compound	symmetry	functional	result
Ni5GaAs	P4/mmm	PET-OMat-S (machine-learned potential)	C44 100.5 GPa; ν (Hill average) 0.321; longitudinal sound speed in the polycrystalline material 5.559 km/s; polycrystalline shear wave velocity 2.857 km/s; θD from elastic constants 413.2 K
GaAl4N2P3	R3m	PET-OMat-S (machine-learned potential)	C44 43.69 GPa; ν (Hill average) 0.286; estimated Vickers hardness (empirical correlation) 7.270 GPa; longitudinal sound speed in the polycrystalline material 7.355 km/s; polycrystalline shear wave velocity 4.024 km/s; θD from elastic constants 522.9 K